DFT results

PET-OMat-S+D3(BJ) (machine-learned potential) gives I substituting for Br in WCl3Br (C2/m) (1 in 6) (remark: doubtful) an energy of substitution of 0.46 eV.
DFT-r2SCAN gives Re_Ag in chalcopyrite AgAlS2 (substituted fraction x = 1/8) an energy of substitution of 4.59 eV.
r2SCAN+D3(BJ)-ATM predicts that As_O in CdMgO4Zn2 (I-4, no. 82) (substituted fraction x = 1/16) (remark: doubtful: it includes the strain energy of another functional's geometry) has an energy of substitution of 5.41 eV.
DFT-r2SCAN gives W_Zr (15-fold site) in AlNZr3 (Cmcm, no. 63) (substituted fraction x = 1/18) an energy of substitution of 1.88 eV.